transition-state theory on optB88-vdW//r2SCAN+rVV10 (no better than guessing on published processes) predicts that the initial uptake of MoF6 with no inhibitor on bare Ir(111) versus amorphous Si3N4 with 4.3 NH2 and 4.3 NH per nm² (precursor at 10 Pa) (remark: r2SCAN+rVV10 missed its lab check on sticking probabilities; first steps on ideal surfaces, not a film's selectivity; one patch of a glass that a learned potential made; the limits are for a further step that takes 1 s or no time; the slab has a lower form; this approach missed its lab check on selectivity; uptake on Ir(111) is rough) has a lower limit of log10 of the uptake-rate ratio Ir(111)/Si3N4 at 250 °C of -14.2, a lower limit of log10 of the uptake-rate ratio Ir(111)/Si3N4 at 400 °C of -13.2, a lower limit of log10 of the uptake-rate ratio Ir(111)/Si3N4 at 550 °C of -13.8, an orders of magnitude by which uptake on Ir(111) is faster than on Si3N4 at 250 °C, upper limit of -2.3, an orders of magnitude by which uptake on Ir(111) is faster than on Si3N4 at 400 °C, upper limit of -1.3 and an orders of magnitude by which uptake on Ir(111) is faster than on Si3N4 at 550 °C, upper limit of -0.8.